DFT results

Cu4Bi (space group I4/m)
functional: PBEsol
E_form: 0.21 eV per atom